## Ga₃In₃S₂Se₄ in #8, 2D form, 1-layer-thick film
HSE06@PBE results
theoretical band gap: 2.46 eV